First-principles data

When BiTeS2 (C2) is calculated with DFT (LDA) (remark: without LO-TO splitting), the highest-frequency Γ mode without LO–TO splitting is 283 1/cm. When H2O2SSc2Se (Pm, #6) is calculated with SevenNet-0 (machine-learned potential) (remark: without LO-TO splitting), the highest-frequency Γ mode without LO–TO splitting is 3355 1/cm. We ran DFT-PBEsol on Ti3Pd5 (P4/mmm) (+3% biaxial strain in the (001) plane, other dimensions held) (remark: without LO-TO splitting) and found that its highest-frequency Γ mode without LO–TO splitting is 245 1/cm. When GaLaZn (Imm2, #44) is calculated with PET-OMat-S (machine-learned potential) (remark: without LO-TO splitting), the highest-frequency Γ mode without LO–TO splitting is 183 1/cm.